P at a Si site of the [001] Σ5 (310) symmetric tilt grain boundary in C1 (CaF2-type) NiSi2, replacing silicon 1.0 Å from the grain-boundary plane, one solute atom for every 0.92 nm² / r2SCAN (remark: not checked against measurements) / segregation energy from a substitutional site in bulk NiSi2 (negative if bound): -0.44 eV
S substituting for Si at the coincidence interface of Si-terminated NiSi2(111) with Ti-terminated TiN(111), on the highest-compression Si site, 1 solute per 0.88 nm², 7:12 surface-cell ratio, 10.9° in-plane rotation, TiN under -2.8% and -2.8% strain / r2SCAN (remark: not checked against measurements; an idealized interface, with no sites tried inside the TiN; the solute relaxes over 1 Å off that site) / segregation energy from a substitutional site in bulk NiSi2 (negative if bound): -0.47 eV